Simulation summary

crystal & symmetry & system & theory & remark & distance from H to B (the nearest B among the neighbors of H and of its starting site) [Å] & distance from H to B (the 2nd to 4th nearest B among the neighbors of H and of its starting site) [Å] \\
\hline
BN & F$\bar{4}$3m, no. 216 & H on the N site, charge-neutral defect, H displaced from the lattice site after relaxation & HSE & from a small supercell, whose images affect the defect strongly & 1.11 & 1.95 \\